Crystal	Symmetry	Case	Method	Remark	Result
Cr3Si-type Mo3Si	-	-	HSE12s	-	density of states within about 0.4 eV of the Fermi level 0.406 states/eV per atom
α-Nb2C	Pnma	Ti_Nb center (site 2 of 2), 1 out of 16	r²SCAN	-	density of states within about 0.4 eV of the Fermi level 0.469 states/eV per atom
LaCo3CuC	P6/mmm	-	HISS	-	density of states within about 0.4 eV of the Fermi level 0.312 states/eV per atom
HfTa5C6	P4/mmm	-	PBEsol	-	density of states within about 0.4 eV of the Fermi level 0.294 states/eV per atom
MgCo6P4	P-6m2	As_P center (9-fold site), 1 out of 12	r²SCAN	-	density of states within about 0.4 eV of the Fermi level 0.558 states/eV per atom
rutile WO2	-	S_O center, S doping level: 12.5%	r²SCAN	doubtful: the cells may differ in a second way, such as a distortion that only some of them made, so their differences needn't come from the stated change	density of states within about 0.4 eV of the Fermi level 0.301 states/eV per atom
MoRu6Co3	P3m1	-	HSE06	-	density of states within about 0.4 eV of the Fermi level 0.601 states/eV per atom; spin polarisation near the Fermi level -9.46 %; largest spin moment on one atom 2.310 μB
A15 V3Pt	-	Al_Pt center, Al doping level: 25%	r²SCAN	-	density of states within about 0.4 eV of the Fermi level 0.994 states/eV per atom
PdAl5	I4/mcm	Cd_Al center (9-fold site), 1 out of 40	r²SCAN+SOC	-	density of states within about 0.4 eV of the Fermi level 0.263 states/eV per atom
Mg3Pd4In2	P-3m1	neutral Pd-on-In antisite, 36-atom cell	BLYP	-	density of states within about 0.4 eV of the Fermi level 0.356 states/eV per atom
YCoRuGe2	I-4m2	-	r²SCAN+SOC	-	density of states within about 0.4 eV of the Fermi level 0.444 states/eV per atom
ScAg2Al3	P6/mmm	-	PBEsol	-	density of states within about 0.4 eV of the Fermi level 0.325 states/eV per atom
Ni4Cu3Al7	Amm2	-	r²SCAN-L	-	density of states within about 0.4 eV of the Fermi level 0.274 states/eV per atom
δ1-MoN	-	Br_N center, Br doping level: 12.5%	revTPSS	-	density of states within about 0.4 eV of the Fermi level 0.453 states/eV per atom
SnGe8C	Cm	Al substituting for Ge (site 4 of 8), 1 in 24	HSE06	-	density of states within about 0.4 eV of the Fermi level 0.090 states/eV per atom
Hf8C4N	R-3m	Bi_Hf center (3-fold site), 1 out of 16	HSE06	-	density of states within about 0.4 eV of the Fermi level 0.315 states/eV per atom
Y2ZnSb4	P-4m2	Bi substituting for Sb (site 3 of 3), 1 in 16	r²SCAN	-	density of states within about 0.4 eV of the Fermi level 0.281 states/eV per atom
Au9CuIn2	P4/mmm	-	HISS	-	density of states within about 0.4 eV of the Fermi level 0.249 states/eV per atom
La8CuSn2	P-1	Sb_Sn center, 1 out of 6	BEEF-vdW	-	density of states within about 0.4 eV of the Fermi level 1.278 states/eV per atom
Ru8SeCl19Br4	Amm2	-	rVV10	-	density of states within about 0.4 eV of the Fermi level 0.744 states/eV per atom
TiFe7	Im-3m	neutral v_Fe center (next to 6 Fe and 2 Ti), calculated in a cell of 32 atoms	r²SCAN+rVV10	doubtful	density of states within about 0.4 eV of the Fermi level 0.705 states/eV per atom; spin polarisation near the Fermi level -50.48 %; net spin moment of the cell 61.03 μB; largest spin moment on one atom 2.784 μB
Fe3GaSi2	P6/mmm	-	r²SCAN	-	density of states within about 0.4 eV of the Fermi level 0.435 states/eV per atom; spin polarisation near the Fermi level -21.76 %; largest spin moment on one atom 1.887 μB; orbital moment of the most magnetic element 0.049 μB
SrHfP2	R3m	Ge_P center (6-fold site), 1 out of 14	PBEsol	-	density of states within about 0.4 eV of the Fermi level 0.262 states/eV per atom
Sr2Ni9Ga	Cmmm	-	vdW-DF2	-	density of states within about 0.4 eV of the Fermi level 1.264 states/eV per atom; spin polarisation near the Fermi level -12.51 %; largest spin moment on one atom 0.234 μB